Calculated properties

formula, space group, system, theory, remark, "Eem for hole capture at q = -2 (vertical, if radiative) [eV]", "vertical optical ionization energy, hole to the valence band, initial charge state -1 [eV]"
monoclinic HfO2, P21/c, "Au on Hf's site, net spin 0 μB at charge -1 and 1 μB at charge -2", DD-r²SCAN, the host also self-traps holes; such values missed their lab check, 2.35, 5.17